Simulation summary

formula  space group  theory  result
Al1 Cu2 Ta1  No. 123  PET-OMat-S (machine-learned potential)  wavenumber of the lowest-lying optical phonon at the Brillouin zone centre (negative if imaginary) 132.1 cm-1
Cu5 Nb1  No. 216  WC  DOS near E$_F$ (about ±0.2 eV) 0.499 states/eV per atom